Calculated properties

r2SCAN+rVV10 with PBEsol's Born charges and ε∞ run on perovskite BaTiO3 with 1 Zn for Ti and 2 Nb for Ti in 8 formula units, lowest arrangement found, stress-free, space group Cm, pseudocubic axes a ≤ b ≤ c, single domain at 0 K and fixed strain (remark: this method missed its lab check; the cell is polar, so this may be a frozen ferroelectric's response) finished: mean zero-frequency dielectric permittivity ε(0) = 68.6, static relative permittivity along the a axis = 117, zero-frequency dielectric constant for E ∥ b = 44.3, static relative permittivity along the c axis = 44.3
r2SCAN + transition-state theory with a kT/h prefactor run on an O vacancy near the interface of amorphous Hf0.5Zr0.5O2 on amorphous SiO2, 1.9 Å into the amorphous Hf0.5Zr0.5O2 from interface 1, total charge +1, reaction: H in the O vacancy → the vacancy + H on a nearby anion (remark: one path at one site in one model; not checked against measurements) finished: log10 of the zero-point-energy-corrected forward reaction frequency in Hz (s⁻¹) at 125 °C = -22.1, log10 of the zero-point-energy-corrected forward reaction frequency in Hz (s⁻¹) at 400 °C = -7.6
HSEsol run on alpha-quartz germanium oxide (P3121), Al substituting for Ge complexed with H at an interstitial site, in its lowest form at each charge (remark: the supercell may bias an open shell's anisotropy; not checked against measurements) finished: formation energy shift per percent of tensile biaxial (001) strain, q = +1, at E_F = E_V = 10 meV/%, strain derivative of the defect formation energy for uniaxial stress along [100] (tensile strain positive), charge state +1, E_F at the VBM, minimum over defect orientations = -19 meV/%, strain coefficient of the formation energy (tension positive) for uniaxial loading along [100] with free lateral relaxation, most positive over orientations, charge +1, Fermi level at E_V = 15 meV/%
PBE0-D3(BJ) on a saddle from the learned potential OrbMol-v2 run on gas-phase ligand exchange Pt(MeCp)(CH3)3 + GeH4 → PtH(MeCp)(CH3)2 + GeH3CH3 (remark: not checked against measurements; DFT didn't confirm this saddle) finished: relative electronic energy ΔE of the singlet TS (separated reactants as zero) = 127.6 kJ/mol
HSE06 hybrid DFT run on cubic yttrium(III) oxide, F substituting for O complexed with Zr substituting for Y, charge +1, spin 1/2, on the Y site with 6 O at a mean 2.28 Å, about C1 symmetry, nucleus: Y with 6 O at 2.25 to 2.34 Å, 3.48 Å from the atom with the most spin (remark: hardly checked against measurements for such a metal; the isotropic part lacks core polarization) finished: ⁸⁹Y HFC principal value (smallest in magnitude) = -6.90 MHz, ⁸⁹Y principal hyperfine coupling constant (intermediate in magnitude) = -7.18 MHz, ⁸⁹Y hyperfine A-tensor eigenvalue of largest magnitude = -7.98 MHz
detailed balance with unit sticking on rev-vdW-DF2 run on CH2CNH adsorbate on the Al/Ru-terminated RuAl(110) facet (remark: this method missed its lab check on binding energies) finished: log₁₀ of the desorption rate coefficient in s⁻¹ at 200 °C = -8.6, log₁₀ of the desorption rate coefficient in s⁻¹ at 300 °C = -3.9, log₁₀ of the desorption rate coefficient in s⁻¹ at 400 °C = -0.7
ωB97M-V//ωB97X-D3(BJ) run on gas-phase fragmentation of the ZrF4(AsH3)⁻ cluster anion of loosely held pieces to ZrF3(AsH3)⁻ (likewise loosely held) and F (remark: not checked against measurements) finished: dissociation energy at 0 K = 6.30 eV
DD-r2SCAN run on beta-silicon nitride, Ti substituting for Si complexed with a vacant N site, on the N site with 3 Si neighbours at a mean 1.73 Å, net spin 0 μB at charge +3 and 1 μB at charge +2, in a metastable form at charge +3 (remark: one charge is never the lowest (negative U); such values missed their lab check) finished: PL FWHM (0 K, electron capture, initial charge +3) = 0.44 eV